Relaxed structures from a DFT study of Ir on Sc's site in ScAl7N8 (Cm)

They can include metastable forms and reference structures, such as a clean host or a free molecule. Learned potentials proposed many of the starting structures, and made any amorphous part.

A periodic cell (Al28IrN32Sc3, charge -3, atomic moments summing to 0.8 μB), relaxed in r2SCAN with forces of up to 0.35 eV/Å left:
64
Lattice="-5.0116 6.3218 5.4805 5.0116 6.3218 -5.4805 -5.0257 6.3218 -5.484" pbc="T T T"
Al -0.001 11.077 -8.248
N -0.639 9.501 -7.415
Al -2.511 9.498 -7.337
Al -2.443 12.646 -7.283
Al -2.522 15.797 -7.311
N -0.534 12.639 -7.25
Al -0.105 6.326 -5.453
N 1.846 6.317 -5.457
Al -4.97 9.289 -5.513
N 2.06 9.441 -5.485
N -3.007 9.499 -5.466
Sc -0.012 9.477 -5.479
Sc -5.028 12.61 -5.473
N -2.947 12.643 -5.455
N -3.038 15.802 -5.45
Al -4.999 15.902 -5.456
N -2.757 6.334 -5.366
N -0.592 7.841 -4.456
Al -2.493 7.906 -4.51
Al 2.573 7.853 -4.543
N -5.6 10.904 -4.539
Al -2.462 11.074 -4.508
N -0.571 11.131 -4.479
Al -2.46 14.209 -4.501
N -5.594 14.321 -4.544
N -5.634 17.299 -4.467
N -5.624 7.957 -4.397
Al -5.072 11.018 -2.751
Al -5.065 14.249 -2.753
N -3.105 4.73 -2.697
Al 0.021 4.772 -2.727
N 1.928 4.781 -2.713
Al -4.998 7.893 -2.711
N -3.091 7.923 -2.689
Al 0.023 7.894 -2.714
N 1.925 7.876 -2.698
N -3.176 11.015 -2.736
N -3.162 14.26 -2.726
Al 0.042 11.1 -2.644
N -0.906 12.595 -2.196
N -0.567 3.219 -1.852
N -0.638 6.332 -1.926
N -5.664 9.462 -1.899
N -5.611 12.641 -1.854
Al -2.462 3.154 -1.827
Al -2.519 6.321 -1.838
Al -2.458 9.502 -1.824
N -0.545 9.47 -1.819
Al -2.663 12.632 -1.825
Al -7.651 12.664 -1.767
N -3.023 6.312 0.021
Sc -5.022 9.486 0.035
N -2.955 9.505 -0.014
Al -4.988 6.322 0.08
Al -2.445 4.683 0.926
Al -2.444 7.942 0.913
Al -2.429 11.099 0.923
N -5.584 7.824 1.021
Al -7.516 11.077 0.972
N -5.619 11.143 1.018
N -3.05 4.709 2.715
N -3.018 7.95 2.682
Al -4.953 7.846 2.91
Ir -4.821 6.544 4.97

A periodic cell (Al56IrN64Sc7, charge -3, atomic moments summing to 0.8 μB), relaxed in r2SCAN:
128
Lattice="-10.0372 -6.3218 -0.0035 10.0372 -6.3218 0.0035 0.0141 -6.3218 10.9645" pbc="T T T"
N 2.021 -9.471 0.011
Al -5.067 -6.322 0.025
N -3.057 -6.336 0.019
Al 4.995 -6.32 0.041
N 6.894 -6.332 0.022
N 1.975 -3.16 0.014
Al 0.009 -3.07 0.02
N -7.776 -6.31 0.117
Al -2.417 -11.11 0.922
Al -2.454 -7.952 0.929
Al 2.519 -7.891 0.94
Al 7.618 -7.882 0.918
Al -2.477 -4.721 0.933
Al 2.512 -4.745 0.937
Al 2.549 -11.065 0.965
N -0.571 -8.055 0.959
Al -7.509 -7.888 0.958
N -5.587 -7.84 1.006
N 4.396 -7.803 1.003
N -5.568 -4.801 1.014
N 4.389 -4.831 0.996
N -0.589 -4.651 0.972
N -0.606 -1.677 1.011
N -0.589 -11.002 1.074
Al 0.017 -7.951 2.724
Al -4.973 -7.889 2.746
Al 5.049 -7.881 2.743
Al 5.044 -4.762 2.739
Al 0.012 -4.714 2.736
Al 0.021 -1.575 2.702
N -3.094 -11.088 2.754
Al 0.043 -11.077 2.751
N 1.956 -11.04 2.786
N -8.096 -7.92 2.773
N -3.064 -7.895 2.759
N 1.93 -7.923 2.757
N 6.947 -7.886 2.758
Al -4.969 -4.754 2.756
N -3.064 -4.758 2.767
N 1.926 -4.725 2.754
N 4.376 -6.321 3.537
Al -2.433 -12.647 3.649
Al 2.514 -12.646 3.637
Al -7.463 -9.477 3.647
Al -2.497 -9.499 3.635
N -0.622 -9.496 3.564
Al 7.544 -9.474 3.641
N -5.629 -6.324 3.556
Al 2.49 -6.324 3.63
N -0.618 -3.157 3.558
N -0.522 -12.651 3.691
N -5.538 -9.485 3.657
Al 2.583 -9.481 3.662
N 4.504 -9.478 3.671
Al -2.419 -6.328 3.663
N -0.511 -6.331 3.654
Sc 0.003 -15.804 5.495
N -2.956 -12.645 5.476
Al 0.024 -12.644 5.513
N 1.982 -12.639 5.498
N -7.958 -9.473 5.458
Al -4.972 -9.478 5.5
N -3.026 -9.479 5.495
Sc 0.006 -9.489 5.489
N 2.08 -9.483 5.476
Al 5.066 -9.485 5.515
N 7.014 -9.491 5.506
Sc -5 -6.319 5.488
N -2.931 -6.324 5.492
Al 0.04 -6.32 5.533
N 2.003 -6.322 5.482
Sc 5.013 -6.325 5.469
Al -2.476 -14.21 6.434
Al 2.542 -14.236 6.419
Al -2.478 -11.079 6.432
Al -7.467 -11.037 6.396
N -5.577 -10.966 6.441
Al 2.544 -11.046 6.426
N -5.617 -7.991 6.449
Al 2.56 -7.916 6.422
N -0.596 -14.118 6.47
N -0.595 -11.163 6.476
Al 7.619 -11.086 6.464
N 4.422 -10.97 6.463
N 4.447 -7.998 6.459
Al -2.431 -7.887 6.453
N -0.552 -7.833 6.463
N -0.544 -4.819 6.479
N -3.111 -14.233 8.235
Al 0.013 -14.196 8.228
N 1.931 -14.197 8.229
Al -5.029 -11.06 8.23
N -3.104 -11.056 8.234
Al 0.012 -11.075 8.239
N 1.927 -11.074 8.235
N -8.034 -11.022 8.153
Al 5.021 -11.032 8.229
N 6.9 -11.033 8.234
Al -5.022 -7.931 8.216
N -3.149 -7.946 8.221
N 1.968 -7.918 8.195
Al 5.008 -7.899 8.242
Al 0.056 -7.868 8.317
Al -9.958 -11.119 8.384
N -0.867 -6.366 8.76
N -0.647 -12.635 9.021
N -5.652 -9.48 9.018
N 4.376 -9.48 9.031
Al -2.446 -15.807 9.131
Al 2.509 -15.81 9.11
N -0.558 -15.744 9.102
Al 7.423 -12.656 9.142
N -5.582 -12.639 9.137
Al -2.536 -12.646 9.127
Al 2.556 -12.639 9.136
N 4.467 -12.642 9.137
Al -2.457 -9.481 9.135
N -0.547 -9.506 9.134
Al 2.497 -9.468 9.125
Al -7.643 -12.616 9.209
Ir -9.846 -12.437 10.474
Al 0.071 -16.004 10.923
N -2.949 -15.84 10.959
Sc 5.005 -15.787 10.961
Sc -0.027 -12.671 10.962
N 2.054 -12.641 10.959
N -2.965 -9.477 10.956
Sc 5.021 -9.495 10.964

A periodic cell (Al28IrN32Sc3, charge -3, atomic moments summing to 0.8 μB), relaxed in r2SCAN with forces of up to 0.33 eV/Å left:
64
Lattice="-5.0116 6.3218 5.4805 5.0116 6.3218 -5.4805 -5.0257 6.3218 -5.484" pbc="T T T"
Al 0.057 11.167 -8.329
N -0.612 9.53 -7.495
Al -2.483 9.51 -7.364
Al -2.442 12.658 -7.299
N -0.544 12.646 -7.232
N 1.868 6.325 -5.479
Al -4.933 9.375 -5.493
Sc -0.138 9.494 -5.507
N 1.935 9.51 -5.52
N -2.948 9.557 -5.499
Sc -5.015 12.634 -5.493
N -2.944 12.653 -5.464
Al -4.963 15.833 -5.482
N -3.016 15.766 -5.47
Ir -4.786 6.717 -5.073
Al -2.633 7.819 -4.571
Al 2.403 7.919 -4.561
N -5.58 17.277 -4.567
N -0.644 7.805 -4.499
N -5.585 10.965 -4.533
Al -2.443 11.101 -4.512
N -0.568 11.17 -4.46
Al -2.437 14.203 -4.516
N -5.593 14.317 -4.529
N -5.883 8.263 -4.375
Al -4.938 7.818 -2.839
Al -4.985 11.021 -2.759
Al -4.979 14.266 -2.765
N -3.047 4.733 -2.727
Al 0.041 4.754 -2.744
N 1.954 4.783 -2.744
Al -0.022 7.89 -2.75
N 1.876 7.88 -2.701
N -3.079 11.056 -2.717
Al 0.041 11.114 -2.679
N -3.076 14.249 -2.723
N -3.01 7.956 -2.645
N -0.62 6.311 -1.943
Al -7.492 9.462 -1.857
N -5.611 9.47 -1.924
Al -7.454 12.625 -1.873
N -0.652 12.622 -1.938
N -5.53 12.651 -1.892
Al -2.458 3.173 -1.817
N -0.535 3.185 -1.832
Al -2.496 6.331 -1.845
Al -2.413 9.508 -1.807
N -0.506 9.487 -1.829
Al -2.473 12.652 -1.801
N -7.742 12.525 -0.087
N -3.012 6.321 0.021
Sc -4.992 9.457 -0.001
N -2.925 9.505 0.011
Al -5.092 12.63 0.003
Al -4.971 6.328 0.063
Al -2.455 4.689 0.92
Al -2.446 7.931 0.936
Al -7.479 11.049 0.929
Al -2.404 11.11 0.898
N -5.57 7.812 1.036
N -5.582 11.112 0.994
N -3.054 4.727 2.727
N -3.052 7.899 2.743
Al -4.974 7.843 2.865

A periodic cell (Al28IrN32Sc3, charge -3, atomic moments summing to 0.8 μB), relaxed in r2SCAN with forces of up to 0.26 eV/Å left:
64
Lattice="-5.0116 6.3218 5.4805 5.0116 6.3218 -5.4805 -5.0257 6.3218 -5.484" pbc="T T T"
Al 0.103 11.042 -8.156
N -0.573 9.441 -7.311
Al -2.451 9.51 -7.335
Al -2.392 12.635 -7.317
N -0.486 12.632 -7.247
Al -0.188 6.341 -5.489
N 1.743 6.371 -5.51
Al -4.946 9.453 -5.491
N -3.002 9.525 -5.473
N 2.131 9.477 -5.484
Sc -4.964 12.61 -5.505
N -2.889 12.644 -5.478
Al -4.905 15.809 -5.5
N -2.96 15.762 -5.504
Sc 0.066 9.492 -5.403
Al 2.628 7.814 -4.608
Al -2.469 7.904 -4.567
N -5.547 8 -4.574
N -0.585 7.864 -4.455
N -5.561 10.949 -4.519
Al -2.403 11.089 -4.517
N -5.545 14.247 -4.535
Al -2.406 14.211 -4.532
N -0.529 11.184 -4.417
N -5.64 16.852 -4.224
Al 0.066 4.767 -2.777
Al -4.955 7.846 -2.829
Al 0.085 7.876 -2.75
Al -4.941 11.036 -2.762
Al -4.948 14.251 -2.754
N -3.017 4.728 -2.693
N 1.969 4.778 -2.733
N -3.051 7.906 -2.739
N 2.001 7.871 -2.749
N -3.03 11.051 -2.72
N -3.04 14.256 -2.74
Al 0.058 11.138 -2.572
N -0.582 6.323 -1.952
N -5.593 9.453 -1.993
Al -2.46 6.329 -1.852
Al -7.468 9.472 -1.879
N -5.526 12.631 -1.934
Al -7.437 12.665 -1.863
N -0.606 12.743 -1.914
Al -2.387 3.162 -1.827
N -0.475 3.195 -1.841
N -0.494 9.432 -1.845
Al -2.406 9.472 -1.829
Al -2.469 12.658 -1.765
N -7.654 12.703 -0.065
N -2.983 6.327 0.016
Sc -5.008 9.503 -0.025
N -2.938 9.499 -0.031
Al -4.935 6.331 0.071
Ir -0.221 12.199 0.232
Al -2.414 4.718 0.943
Al -2.398 7.957 0.918
Al -7.579 11.129 0.891
Al -2.362 11.154 0.867
N -5.536 7.831 1.004
N -5.635 11.122 0.992
N -3.037 4.753 2.748
N -3.021 7.929 2.724
Al -4.93 7.91 2.781

A periodic cell (Al28IrN32Sc3, charge +4, net moment 2 μB), relaxed in HSE06:
64
Lattice="-5.0116 6.3218 5.4805 5.0116 6.3218 -5.4805 -5.0257 6.3218 -5.484" pbc="T T T"
Al 0.068 11.081 -8.124
N -0.622 9.521 -7.45
Al -2.499 9.501 -7.342
Al -2.46 12.644 -7.294
N -0.531 12.643 -7.283
N -3.178 6.321 -5.48
Al -0.003 6.322 -5.469
N 1.958 6.321 -5.466
Ir 4.99 6.321 -5.478
N -3.02 9.491 -5.477
Sc -0.035 9.496 -5.494
N 2.054 9.458 -5.474
Al -4.929 9.554 -5.532
N -2.98 12.643 -5.481
Al -4.929 15.733 -5.532
N -3.02 15.796 -5.477
N -5.544 7.848 -4.592
N -5.544 17.439 -4.591
N -0.621 7.804 -4.52
Al 2.423 7.901 -4.543
Al -2.468 7.979 -4.486
N -5.594 10.922 -4.499
Al -2.466 11.105 -4.53
N -0.578 11.165 -4.453
Al -2.465 14.181 -4.53
N -5.594 14.364 -4.499
Al 0.085 10.98 -2.755
N -3.075 4.727 -2.718
Al 0.023 4.785 -2.745
N 1.947 4.761 -2.741
N -3.076 7.916 -2.718
Al 0.023 7.858 -2.745
N 1.946 7.882 -2.741
Al -4.985 11.021 -2.744
N -3.062 11.06 -2.715
N -3.062 14.226 -2.715
Al -4.984 14.266 -2.744
Al -4.944 7.883 -2.644
N -5.632 9.444 -1.97
N -0.61 6.321 -1.922
Al -7.51 9.464 -1.862
Al -7.444 12.643 -1.942
Al -2.438 3.148 -1.813
N -0.52 3.175 -1.83
Al -2.484 6.321 -1.827
Al -2.437 9.495 -1.814
N -0.519 9.468 -1.83
N -5.559 12.644 -1.831
Al -2.642 12.643 -1.826
N -0.551 12.644 -1.753
N -3.005 6.322 0.024
Sc -0.022 6.321 0.017
Sc -5.046 9.469 -0.012
N -2.958 9.507 0.006
Al -4.956 6.321 0.061
Al -2.453 4.712 0.926
Al -2.453 7.931 0.926
Al -2.588 11.063 0.938
N -5.589 7.799 1.027
Al -7.479 10.986 0.994
N -5.632 11.161 0.961
Al -4.926 7.986 2.725
N -3.058 4.745 2.756
N -3.058 7.898 2.756

A periodic cell (Al28IrN32Sc3, charge +3, net moment 1 μB), relaxed in HSE06:
64
Lattice="-5.0116 6.3218 5.4805 5.0116 6.3218 -5.4805 -5.0257 6.3218 -5.484" pbc="T T T"
Al 0.062 11.071 -8.139
N -0.621 9.514 -7.441
Al -2.501 9.494 -7.338
Al -2.457 12.644 -7.294
N -0.529 12.644 -7.292
N -3.157 6.322 -5.484
Al 0.013 6.323 -5.465
N 1.985 6.321 -5.456
Al -4.927 9.543 -5.523
N -3.012 9.49 -5.472
Sc -0.035 9.497 -5.482
N 2.055 9.464 -5.472
N -2.972 12.643 -5.478
Al -4.927 15.744 -5.523
N -3.012 15.798 -5.472
Ir 4.945 6.322 -5.434
N -5.544 7.901 -4.586
N -5.544 17.386 -4.587
N -0.618 7.803 -4.517
Al -2.479 7.941 -4.501
Al 2.453 7.911 -4.536
N -5.593 10.931 -4.5
Al -2.466 11.099 -4.522
Al -2.466 14.188 -4.523
N -5.593 14.356 -4.499
N -0.578 11.167 -4.45
N -3.076 4.728 -2.718
Al 0.023 4.778 -2.746
N 1.946 4.76 -2.735
Al -4.95 7.894 -2.658
N -3.076 7.915 -2.718
Al 0.023 7.865 -2.745
N 1.946 7.884 -2.735
Al -4.986 11.032 -2.738
Al 0.08 11.02 -2.733
N -3.07 11.06 -2.71
N -3.069 14.228 -2.711
Al -4.986 14.255 -2.738
N -5.632 9.451 -1.961
N -0.61 6.322 -1.923
Al -7.513 9.471 -1.857
Al -7.466 12.643 -1.888
Al -2.435 3.15 -1.816
N -0.516 3.171 -1.83
Al -2.487 6.322 -1.827
Al -2.436 9.494 -1.816
N -0.516 9.473 -1.83
N -5.562 12.643 -1.819
Al -2.58 12.644 -1.826
N -0.585 12.643 -1.777
N -3.01 6.322 0.023
Sc -0.015 6.322 0.017
Sc -5.047 9.469 -0.001
N -2.957 9.501 0.008
Al -4.961 6.322 0.059
Al -2.453 4.717 0.937
Al -2.453 7.927 0.937
Al -2.557 11.054 0.945
N -5.59 7.798 1.031
Al -7.49 11.026 0.979
N -5.629 11.164 0.962
Al -4.931 7.945 2.747
N -3.056 4.747 2.758
N -3.056 7.896 2.759

A periodic cell (Al28IrN32Sc3, charge +2), relaxed in HSE06:
64
Lattice="-5.0116 6.3218 5.4805 5.0116 6.3218 -5.4805 -5.0257 6.3218 -5.484" pbc="T T T"
Al 0.057 11.07 -8.168
N -0.631 9.514 -7.437
Al -2.513 9.498 -7.332
Al -2.46 12.644 -7.298
N -0.533 12.644 -7.292
Al -2.512 15.791 -7.332
N -3.144 6.322 -5.469
Al 0.02 6.322 -5.457
N 2.008 6.322 -5.461
Ir 4.883 6.322 -5.479
Al -4.944 9.517 -5.495
N -3.022 9.49 -5.468
Sc -0.041 9.492 -5.482
N 2.04 9.472 -5.473
N -2.976 12.644 -5.478
Al -4.944 15.771 -5.495
N -3.022 15.798 -5.469
N -0.622 7.801 -4.513
N -5.573 7.921 -4.542
Al -2.501 7.91 -4.52
Al 2.493 7.922 -4.532
N -5.603 10.939 -4.497
Al -2.475 11.092 -4.527
N -0.587 11.164 -4.457
Al -2.475 14.196 -4.526
N -5.603 14.35 -4.497
N -5.573 17.367 -4.542
N -3.074 4.729 -2.715
Al 0.014 4.773 -2.741
N 1.933 4.76 -2.734
Al -4.955 7.896 -2.688
N -3.074 7.916 -2.715
Al 0.014 7.871 -2.741
N 1.933 7.885 -2.733
Al -5 11.034 -2.733
Al 0.067 11.03 -2.732
N -3.083 11.056 -2.714
N -3.083 14.232 -2.714
Al -5 14.255 -2.732
N -5.642 9.452 -1.957
N -0.618 6.322 -1.92
Al -2.444 3.156 -1.815
N -0.523 3.166 -1.821
Al -2.497 6.322 -1.828
Al -2.443 9.489 -1.814
N -0.523 9.479 -1.821
Al -7.487 12.644 -1.849
N -5.571 12.644 -1.811
Al -2.573 12.644 -1.841
N -0.597 12.644 -1.838
N -3.021 6.322 0.026
Sc -0.018 6.322 0.016
Sc -5.053 9.475 -0.001
N -2.971 9.494 0.008
Al -4.974 6.322 0.051
Al -2.464 4.719 0.942
Al -2.464 7.925 0.942
Al -2.518 11.045 0.948
N -5.599 7.802 1.024
Al -7.513 11.056 0.96
N -5.633 11.165 0.968
Al -4.945 7.937 2.748
N -3.064 4.748 2.763
N -3.064 7.896 2.763

A periodic cell (Al28IrN32Sc3, charge +1, net moment 1 μB), relaxed in HSE06 with forces of up to 0.30 eV/Å left:
64
Lattice="-5.0116 6.3218 5.4805 5.0116 6.3218 -5.4805 -5.0257 6.3218 -5.484" pbc="T T T"
Al 0.045 11.078 -8.174
N -0.632 9.507 -7.423
Al -2.517 9.494 -7.323
Al -2.457 12.644 -7.292
N -0.535 12.644 -7.272
Al -2.516 15.795 -7.323
Al 0.031 6.322 -5.455
N 2.033 6.322 -5.473
Al -4.97 9.471 -5.465
N -3.038 9.48 -5.466
Sc -0.028 9.473 -5.481
N 2.054 9.463 -5.469
Sc -5.04 12.644 -5.465
N -2.974 12.644 -5.47
Al -4.97 15.817 -5.465
N -3.037 15.808 -5.466
N -0.625 7.794 -4.503
N -5.572 7.915 -4.476
Al -2.518 7.889 -4.527
Al 2.54 7.914 -4.516
N -5.605 10.941 -4.497
Al -2.476 11.078 -4.533
N -0.587 11.143 -4.485
Al -2.476 14.21 -4.533
N -5.605 14.347 -4.497
N -5.572 17.373 -4.476
N -3.073 4.731 -2.706
Al 0.01 4.768 -2.732
N 1.925 4.761 -2.723
Al -4.966 7.888 -2.694
N -3.073 7.914 -2.706
Al 0.01 7.876 -2.731
N 1.925 7.884 -2.723
Al -5.003 11.029 -2.734
N -3.089 11.049 -2.721
Al 0.059 11.045 -2.748
N -3.089 14.239 -2.721
Al -5.003 14.259 -2.733
N -0.606 12.644 -1.967
N -0.62 6.322 -1.913
N -5.643 9.459 -1.942
Al -2.544 12.644 -1.871
Al -2.441 3.156 -1.815
N -0.523 3.154 -1.817
Al -2.501 6.322 -1.824
Al -2.44 9.489 -1.815
N -0.522 9.49 -1.817
Al -7.488 12.644 -1.839
N -5.561 12.644 -1.814
Ir -0.14 12.644 -0.08
N -3.024 6.322 0.031
Sc -5.039 9.494 -0.001
N -2.958 9.503 0.012
N -8.136 12.644 -0.012
Al -4.983 6.322 0.051
Al -2.462 4.716 0.943
Al -2.462 7.929 0.943
N -5.599 7.823 0.995
Al -7.53 11.077 0.953
Al -2.472 11.052 0.965
N -5.637 11.172 0.978
Al -4.953 7.921 2.732
N -3.064 4.746 2.758
N -3.064 7.898 2.758

A periodic cell (Al28IrN32Sc3, net moment 2 μB), relaxed in HSE06 with forces of up to 0.11 eV/Å left:
64
Lattice="-5.0116 6.3218 5.4805 5.0116 6.3218 -5.4805 -5.0257 6.3218 -5.484" pbc="T T T"
Al 0.04 11.056 -8.2
N -0.627 9.489 -7.41
Al -2.51 9.488 -7.327
Al -2.443 12.643 -7.308
N -0.527 12.643 -7.294
N -3.061 6.321 -5.483
Al 0.045 6.321 -5.457
N 2.041 6.321 -5.471
Al -4.974 9.477 -5.467
N -3.03 9.487 -5.471
Sc -0.018 9.472 -5.479
N 2.055 9.475 -5.481
Sc -5.024 12.643 -5.482
N -2.956 12.643 -5.482
Al -4.973 15.81 -5.466
N -3.03 15.799 -5.471
N -0.613 7.794 -4.506
Al -2.51 7.888 -4.537
Al 2.573 7.927 -4.528
N -5.58 8.025 -4.466
N -5.601 10.973 -4.504
Al -2.465 11.078 -4.538
N -0.58 11.142 -4.495
Al -2.465 14.209 -4.538
N -5.601 14.313 -4.503
N -5.58 17.261 -4.464
N -3.071 4.729 -2.715
Al 0.018 4.765 -2.741
N 1.934 4.757 -2.729
Al -4.972 7.908 -2.721
N -3.072 7.915 -2.715
Al 0.018 7.878 -2.741
N 1.933 7.886 -2.729
Al -4.999 11.038 -2.738
N -3.085 11.049 -2.727
Al 0.048 11.065 -2.73
Al -4.999 14.249 -2.738
N -3.085 14.238 -2.727
N -0.616 12.644 -2.005
N -0.619 6.322 -1.929
N -5.638 9.476 -1.93
Al -2.507 12.644 -1.867
Al -2.437 3.158 -1.823
N -0.521 3.166 -1.828
Al -2.502 6.322 -1.837
Al -7.521 9.477 -1.847
Al -2.436 9.485 -1.824
N -0.52 9.477 -1.827
Al -7.486 12.643 -1.829
N -5.554 12.643 -1.814
Al -4.984 6.322 0.039
N -3.028 6.321 0.019
Sc -5.029 9.493 0.001
N -2.956 9.49 0
Ir -0.075 12.641 -0.046
Al -2.459 4.722 0.94
Al -2.458 7.92 0.94
Al -7.521 11.077 0.943
N -5.592 7.823 0.985
Al -2.439 11.038 0.953
N -5.624 11.17 0.974
Al -4.964 7.901 2.75
N -3.063 4.748 2.754
N -3.062 7.894 2.754

A periodic cell (Al28IrN32Sc3, charge -1, net moment 3 μB), relaxed in HSE06:
64
Lattice="-5.0116 6.3218 5.4805 5.0116 6.3218 -5.4805 -5.0257 6.3218 -5.484" pbc="T T T"
Al 0.013 11.068 -8.239
N -0.635 9.491 -7.42
Al -2.518 9.485 -7.327
Al -2.447 12.643 -7.301
N -0.533 12.643 -7.285
Al -2.518 15.802 -7.327
N -2.73 6.321 -5.481
Al -0.038 6.321 -5.457
N 1.901 6.321 -5.466
Al -4.995 9.432 -5.462
N -3.034 9.485 -5.465
Sc -0.013 9.492 -5.485
N 2.049 9.479 -5.485
N -2.966 12.643 -5.475
N -3.034 15.802 -5.465
Al -4.995 15.855 -5.462
Al 2.54 7.884 -4.554
N -0.573 7.839 -4.483
Al -2.465 7.896 -4.534
N -5.639 7.987 -4.487
N -5.602 10.96 -4.514
Al -2.47 11.078 -4.529
N -0.584 11.151 -4.482
Al -2.47 14.208 -4.529
N -5.602 14.327 -4.514
N -5.639 17.299 -4.487
Al -4.999 7.897 -2.759
N -3.084 4.727 -2.726
Al 0.03 4.756 -2.729
N 1.935 4.76 -2.717
N -3.084 7.916 -2.726
Al 0.03 7.886 -2.729
N 1.934 7.883 -2.717
Al -4.996 11.033 -2.749
N -3.091 11.041 -2.726
Al 0.022 11.094 -2.695
N -3.091 14.245 -2.726
Al -4.996 14.254 -2.749
N -0.682 12.643 -1.96
N -0.629 6.321 -1.93
N -5.646 9.473 -1.94
N -5.534 12.643 -1.863
Al -2.445 3.16 -1.825
N -0.531 3.165 -1.823
Al -2.516 6.321 -1.849
Al -2.445 9.483 -1.825
N -0.53 9.478 -1.824
Al -7.456 12.643 -1.842
Al -2.539 12.643 -1.815
Ir -9.825 12.643 -0.058
Al -4.986 6.321 0.044
N -3.027 6.322 0.015
Sc -0.01 6.321 0.002
Sc -5.024 9.473 -0.004
N -2.963 9.486 -0.005
Al -2.461 4.715 0.939
Al -2.461 7.928 0.939
Al -7.477 11.069 0.946
Al -2.471 11.081 0.927
N -5.596 7.814 0.998
N -5.584 11.126 0.997
N -3.073 4.751 2.748
N -3.073 7.892 2.748
Al -4.99 7.871 2.785

A periodic cell (Al28IrN32Sc3, charge -2, net moment 2 μB), relaxed in HSE06 with forces of up to 0.23 eV/Å left:
64
Lattice="-5.0116 6.3218 5.4805 5.0116 6.3218 -5.4805 -5.0257 6.3218 -5.484" pbc="T T T"
Al 0.009 11.076 -8.266
N -0.624 9.486 -7.416
Al -2.506 9.471 -7.319
Al -2.443 12.622 -7.278
Al -2.508 15.774 -7.32
N -0.527 12.624 -7.25
Ir -4.483 6.301 -5.46
N 1.816 6.301 -5.452
N 2.04 9.448 -5.475
N -3.017 9.489 -5.451
Sc -0.018 9.488 -5.466
Sc -5.034 12.625 -5.46
N -3.015 15.758 -5.451
Al -0.174 6.302 -5.45
Al -4.99 9.352 -5.442
N -2.964 12.624 -5.45
Al -4.99 15.893 -5.443
Al 2.52 7.833 -4.55
N -5.674 7.908 -4.5
Al -2.478 7.891 -4.513
N -5.589 10.917 -4.519
Al -2.455 11.067 -4.5
Al -2.455 14.18 -4.498
N -5.589 14.331 -4.517
N -5.673 17.337 -4.5
N -0.57 7.859 -4.444
N -0.57 11.142 -4.437
Al -5.002 7.85 -2.786
N -3.078 4.697 -2.692
Al 0.033 4.726 -2.703
N 1.932 4.745 -2.693
N -3.079 7.907 -2.691
Al 0.033 7.877 -2.702
N 1.932 7.855 -2.692
Al -4.988 11 -2.748
N -3.087 11.02 -2.707
Al -4.988 14.246 -2.747
N -3.087 14.225 -2.704
Al 0.024 11.109 -2.626
N -0.626 6.301 -1.908
N -5.637 9.439 -1.935
Al -7.453 12.623 -1.878
N -5.523 12.622 -1.918
Al -2.434 3.133 -1.804
N -0.52 3.136 -1.796
Al -2.514 6.301 -1.833
Al -2.436 9.471 -1.803
N -0.521 9.467 -1.796
Al -2.537 12.622 -1.763
N -0.69 12.623 -1.841
N -3.009 6.302 0.036
Sc -5.03 9.435 0.014
N -2.973 9.477 0.007
N -7.479 12.624 -0.023
Al -4.971 6.301 0.077
Al -2.449 4.674 0.942
Al -2.449 7.929 0.943
Al -2.491 11.092 0.931
N -5.582 7.782 1.043
Al -7.489 11.034 0.966
N -5.58 11.066 1.036
N -3.063 4.716 2.74
N -3.064 7.886 2.74
Al -4.988 7.816 2.854

A periodic cell (Al28IrN32Sc3, charge -3, net moment 1 μB), relaxed in HSE06:
64
Lattice="-5.0116 6.3218 5.4805 5.0116 6.3218 -5.4805 -5.0257 6.3218 -5.484" pbc="T T T"
Al 0.009 11.078 -8.289
Al -2.497 9.507 -7.36
N -0.621 9.494 -7.436
N -0.533 12.64 -7.276
Al -2.447 12.654 -7.305
Al -2.525 15.804 -7.339
Ir -4.491 6.576 -5.623
N 1.793 6.312 -5.472
Al -4.941 9.283 -5.504
Sc -0.081 9.51 -5.477
N 1.98 9.476 -5.503
N -2.959 9.563 -5.487
N -2.962 12.66 -5.476
N -3.029 15.774 -5.472
Al -4.999 15.887 -5.465
Al -2.547 7.884 -4.591
Al 2.457 7.862 -4.578
N -5.596 10.902 -4.557
N -5.582 14.311 -4.563
N -0.607 7.861 -4.472
N -5.762 7.951 -4.502
Al -2.454 11.112 -4.521
Al -2.451 14.203 -4.515
N -5.645 17.291 -4.499
N -0.575 11.184 -4.446
Al -5.022 7.867 -2.822
Al -5.023 11.016 -2.782
Al -5.015 14.254 -2.778
N -3.085 4.718 -2.721
Al 0.037 4.743 -2.728
N 1.938 4.782 -2.725
N -3.097 7.931 -2.726
Al 0.004 7.899 -2.733
N 1.902 7.884 -2.71
N -3.118 11.047 -2.741
N -3.116 14.254 -2.735
Al 0.012 11.146 -2.634
N -5.656 9.455 -1.953
Al -2.524 6.326 -1.873
N -0.637 6.321 -1.942
N -5.557 12.639 -1.938
N -0.769 12.648 -1.898
Al -7.52 12.671 -1.864
Al -2.458 3.153 -1.818
N -0.548 3.179 -1.827
Al -2.452 9.497 -1.848
N -0.538 9.491 -1.828
Al -2.592 12.649 -1.79
N -3.015 6.319 -0.004
Sc -0.008 6.283 -0.009
Sc -5.012 9.44 -0.009
N -2.958 9.497 -0.039
N -7.482 12.541 -0.003
Al -5.232 12.623 0.009
Al -4.975 6.331 0.061
Al -2.458 4.684 0.913
Al -2.435 7.946 0.891
Al -2.45 11.109 0.896
N -5.575 7.808 1.041
Al -7.472 11.01 0.962
N -5.566 11.056 1.019
N -3.078 4.741 2.713
N -3.026 7.942 2.667
Al -4.945 7.836 2.912
